Calculated properties

| formula | space group | case | theory | remark | E$_{f}$ [eV/atom] | experiment |
|---|---|---|---|---|---|---|
| intermetallic MnFe$_{3}$Co$_{2}$Ni$_{4}$ | Pmm2 | - | PET-OMat-S (machine-learned potential) | - | -0.01 | - |
| Cu$_{3}$AgPb$_{2}$S$_{4}$Se$_{2}$ | P1 | - | DFT-LDA | doubtful: it includes the strain energy of another functional's geometry | -0.20 | - |
| intermetallic Ti$_{5}$Zr | Amm2 | - | PET-OMat-S (machine-learned potential) | - | 0.03 | - |
| platinum selenide (Pt$_{4}$Se) | P$\bar{4}$2$_{1}$c | - | DFT (PBEsol) | - | 0.14 | - |
| Sr$_{4}$In$_{2}$Au$_{6}$Sn$_{3}$Ge$_{5}$ | Fmm2 | - | DFT (PBEsol) | - | -0.52 | - |
| Ge$_{3}$Sn$_{2}$Se$_{2}$Te$_{3}$ | C2/m | - | DFT-LDA | - | -0.15 | - |
| Nb$_{2}$Si$_{3}$C$_{5}$ | I$\bar{4}$m2 | - | MACE-MPA-0 (machine-learned potential) | - | -0.07 | - |
| Bi$_{2}$Se$_{2}$Te | I4/mmm | - | SevenNet-0 (machine-learned potential) | doubtful: it relaxed to a cell whose proportions differ from the given one's by over 8% | -0.13 | Bi2Se2Te (R-3m): formation enthalpy = -128 kJ/mol, or -0.265 eV/atom |
| CH$_{3}$BrClF | Pnma | - | r²SCAN+D3(BJ) | - | -0.45 | - |
| intermetallic PdNi$_{2}$Ag$_{2}$In | P3m1 | - | RPA@r²SCAN | doubtful: it includes the strain energy of another functional's geometry | -0.01 | - |
| Ru7Pb3 | C2/m | - | PET-OMAD-S (machine-learned potential) | - | 0.61 | - |
| barium strontium mercury germanide (BaSrHgGe) | F$\bar{4}$3m | - | PET-OMAD-S (machine-learned potential) | - | -0.56 | - |
| hafnium thallium gallium nitride (Hf$_{4}$TlGaN$_{2}$) | P$\bar{6}$m2 | - | DFT (r2SCAN) | - | -1.16 | - |
| magnesium vanadium fluoride (MgVF$_{6}$) | Cm | - | DFT (r2SCAN) | - | -3.33 | - |
| intermetallic IrPtAg$_{3}$Al$_{5}$ | P4mm | - | hybrid DFT (HSE06) | doubtful: it includes the strain energy of another functional's geometry | -0.45 | - |
| PoPBr | P3m1 | - | r²SCAN+rVV10 | - | -0.15 | - |
| FeNb2S6 | Cm | Cm order with 56% unlike pairs | r²SCAN+rVV10 | - | -1.00 | - |
| intermetallic MgZrCoRh | P$\bar{4}$2m | - | DFT (PBEsol) | - | -0.43 | - |
| strontium nickel bismuth oxide (Sr$_{3}$NiBi$_{2}$O$_{9}$) | P$\bar{3}$m1 | - | DFT (r2SCAN) | - | -1.87 | - |
| BaCaCdSb2 | Cmc21 | - | PET-OMAD-S (machine-learned potential) | - | -0.89 | - |
| In$_{2}$Al$_{3}$P$_{4}$Sb | Cm | - | DFT (r2SCAN) | - | -0.49 | - |
| Ag$_{2}$HfSeO$_{6}$ | Fm$\bar{3}$m | - | DFT (PBEsol) | doubtful: two programs disagree under PBEsol | -1.19 | - |
| strontium lead selenide (SrPb$_{5}$Se$_{6}$) | C2/m | - | DFT (PBEsol) | - | -0.78 | - |
| indium gallium telluride (InGaTe$_{3}$) | R3m | - | rev-vdW-DF2 | - | -0.20 | - |